Computed values

Crystal; Space group; lab value; Functional; Result
NaAgBi; P-6m2; -; r2SCAN+rVV10; "crystal density 7.66 g/cm^3; decomposition energy ΔEd (compound minus competing phases) 57 meV atom⁻¹; cohesive energy 2.48 eV/atom; electronic DOS g(EF) 0.19 per eV per atom"
Mg3Sn2P4Te; P1, No. 1; -; r²SCAN; "crystal density 3.52 g/cm^3; decomposition energy ΔEd (compound minus competing phases) 47 meV atom⁻¹; cohesive energy 3.24 eV/atom"
K2FeO4; P-3m1, No. 164; K2FeO4 (Pnma): density = 2.829 g/cm³; r2SCAN+U; "crystal density 2.75 g/cm^3; decomposition energy ΔEd (compound minus competing phases) 105 meV atom⁻¹"
MnFe3N4; I-42m; -; r²SCAN; "crystal density 5.32 g/cm^3; decomposition energy ΔEd (compound minus competing phases) 36 meV atom⁻¹; cohesive energy 4.76 eV/atom; electronic DOS g(EF) 0.33 per eV per atom"
ReO3; Fd-3m, No. 227; ReO3 (cubic, Pm-3m): density = 7.424 g/cm³ (293 K, X-ray density); GGA-PBE; "crystal density 5.80 g/cm^3; decomposition energy ΔEd (compound minus competing phases) 175 meV atom⁻¹; cohesive energy 5.80 eV/atom; electronic DOS g(EF) 0.62 per eV per atom"
Au2O3; Fdd2, No. 43; density = 10.61 g/cm³; r²SCAN; "crystal density 11.08 g/cm^3; decomposition energy ΔEd (compound minus competing phases) -51 meV atom⁻¹; cohesive energy 3.22 eV/atom"
TlCdI2Cl; Pmc2_1, No. 26; -; r2SCAN+rVV10; "crystal density 5.59 g/cm^3; decomposition energy ΔEd (compound minus competing phases) 57 meV atom⁻¹; cohesive energy 2.47 eV/atom"
LuSiF7; P2_1, No. 4; -; r²SCAN; "crystal density 5.18 g/cm^3; decomposition energy ΔEd (compound minus competing phases) 12 meV atom⁻¹; cohesive energy 5.53 eV/atom"